{"formula": "a-InGaO (In:Ga = 2:1)", "case": "In atom (bonded to 6 O; 3.18 Å from the defect) at interstitial H (charge +1; as a hydroxyl; nearest metals In at 2.5 Å, In at 2.6 Å, In at 2.8 Å, Ga at 2.8 Å and In at 3.1 Å)", "xc": "r2SCAN", "remark": "not checked against measurements; a learned potential made the glass; without the cell's charged background, about 0.2 eV higher per unit of positive charge; with the core hole its sign may differ", "initial-state In 1s core-level binding energy shift relative to the In average in the defect-free film [eV]": -0.08, "defect-induced initial-state shift in the In 1s binding energy of the same atom [eV]": 0.10}
{"formula": "a-InZnO (In:Zn = 1:3)", "case": "In atom (bonded to 5 O; to 6 O without the defect; 2.65 Å from the defect) at an O vacancy holding two H (charge +2; as one H on metal and a hydroxyl; the missing O was bonded to 3 In and 1 Zn; nearest metals Zn at 1.7 Å, In at 2.0 Å, In at 2.6 Å, In at 3.0 Å and In at 3.6 Å)", "xc": "r2SCAN", "remark": "not checked against measurements; a learned potential made the glass; without the cell's charged background, about 0.2 eV higher per unit of positive charge; with the core hole its sign may differ", "initial-state In 1s core-level binding energy shift relative to the In average in the defect-free film [eV]": 0.14, "defect-induced initial-state shift in the In 1s binding energy of the same atom [eV]": 0.15}